DFT results

* Sr3V2O8 (space group R-3m), +2.4% uniaxial strain along [0001], other dimensions held: r2SCAN electron effective mass 2.21 electron masses
* SnPdRhMn (space group F-43m), at 15 GPa: WC magnetic moment 1.04 μB per atom